First-principles data

Crystal & Space group & Theory & Result \\
\hline
α-MnAs & P63/mmc & DFT (r2SCAN) & magnitude of C$_{Q}$(As) 12.5 MHz; As NQR frequency ν$_{NQR}$ (highest line) 6.26 MHz \\
V$_{2}$La$_{2}$N$_{5}$ & C2/m, #12 & DFT (r2SCAN) & magnitude of C$_{Q}$(V) 4.33 MHz; V NQR frequency ν$_{NQR}$ (highest line) 0.905 MHz \\